{"compound": "CGaV2 MAX phase", "system": "Pb substitutional on Ga (Pb_Ga), substituted fraction x = 1/8", "method": "r²SCAN+SOC", "mean density of states in a window of roughly ±0.4 eV centred on EF [states/eV per atom]": 0.597}
{"compound": "Sn2SrTe3", "space_group": "#26", "system": "(110) surface, 4.0-Å-thick slab", "method": "DFT-r2SCAN", "ionization energy [eV]": 5.01}
{"compound": "W2Mo3AlN6", "space_group": "P3m1", "system": "neutral W vacancy (site 2 of 2), 48-atom cell, from the pure elements", "method": "DFT-PBEsol", "energy of formation [eV]": 1.90}
{"compound": "Cu3Au-type Ir3Ta", "system": "Bi substitutional on Ta (Bi_Ta), substituted fraction x = 1/8", "method": "DFT-r2SCAN", "lattice parameter along the a axis [Å]": 3.915, "mean distance between the dopant and its 12 nearest neighbours [Å]": 2.841, "relative variation of the volume per atom [%]": 1.304}
{"compound": "AgAu5In2", "space_group": "#5", "method": "DFT-PBEsol", "heat of formation [eV/atom]": -0.13}
{"compound": "cubic CTi2", "system": "neutral native C interstitial (C_i), 24-atom supercell", "method": "AM05", "mean density of states in a window of roughly ±0.4 eV centred on EF [states/eV per atom]": 0.534}
{"compound": "Ni2SSe3", "space_group": "C2/m", "method": "DFT (LDA)", "remark": "doubtful: it includes the strain energy of another functional's geometry", "heat of formation [eV/atom]": -0.33}
{"compound": "D019 Ir3W", "method": "rVV10", "mean density of states in a window of roughly ±0.4 eV centred on EF [states/eV per atom]": 0.621}
{"compound": "AlCsSe2", "space_group": "#40", "system": "Cd substitutional on Al (Cd_Al), substituted fraction x = 1/8", "method": "DFT-PBEsol", "net magnetic moment of the simulation cell (spin only) [μ_B]": 0.981, "maximum atom-resolved spin moment [μ_B]": 0.082}
{"compound": "AlPdRhZn", "space_group": "#99", "system": "(110) surface, 8.5-Å-thick slab", "method": "DFT (LDA)", "mean density of states in a window of roughly ±0.2 eV centred on EF [states/eV per atom]": 0.356}
{"compound": "Co2NiPd", "space_group": "#187", "system": "(11-20) surface, 6.4-Å-thick slab", "method": "PET-OMat-S (machine-learned potential)", "surface energy γ [J m⁻²]": 2.00}
{"compound": "CrGaIrRu", "space_group": "#216", "method": "PET-OMat-S (machine-learned potential)", "remark": "not the ground state", "lowest optical-branch frequency at the BZ center (negative for an imaginary mode) [cm⁻¹]": 181.2}